1. OsAl (space group Pm-3m), P trapped at a vacancy of Os, P next to 7 Os and 4 Al, one Al atom moved from its own site to a site of Os: r²SCAN P Bader charge -0.20 e, phosphorus atomic volume V from Bader partitioning 12.0 Å3
2. zinc-blende GaP (space group F-43m), Pt on Ga's site, charge -2, spin 1/2, about Cs symmetry, nucleus: P with 4 Ga at 2.36 to 2.38 Å, 6.03 Å from the atom with the most spin: r2SCAN on HSE06 geometries spin-up minus spin-down electron count in the atom's Voronoi cell 0.016 electrons
3. reaction of adsorbed Al(CH₃)₃F with adsorbed PtF₅ to form adsorbed Al(CH₃)₂F and Pt(CH₃)F₅ on Pt(111): harmonic transition-state theory on r2SCAN+rVV10//rev-vdW-DF2 (remark: the same calculation in rev-vdW-DF2 missed its lab check on barriers; a bond is so stretched that an adsorbate may be little more than its pieces; a lower minimum lies just before the saddle; only an estimate, as no saddle converged) log10 k_fwd (s⁻¹ per site, unit coverages) at 200 °C -0.3, log10 k_fwd (s⁻¹ per site, unit coverages) at 300 °C 1.9, log10 k_fwd (s⁻¹ per site, unit coverages) at 400 °C 3.5
4. α-cristobalite SiO₂ (101), 4.9 OCH₃ nm⁻², one impact of a neutral 50 eV Ar atom, normal incidence, trajectory passing 2.00 Å from a H atom 1.9 Å above the top and 1.51 Å from a H atom 0.6 Å above the top, slab at 0 K, depth measured down from the host's highest atom, negative above it: r2SCAN molecular dynamics (remark: one trajectory, not a mean) kinetic energy of the projectile at t = 0.8 fs 50.01 eV, kinetic energy of the projectile at t = 5 fs 49.96 eV, kinetic energy of the projectile at t = 9.2 fs 49.70 eV, kinetic energy of the projectile at t = 13.4 fs 49.02 eV, kinetic energy of the projectile at t = 17.6 fs 47.80 eV, kinetic energy of the projectile at t = 21.9 fs 46.28 eV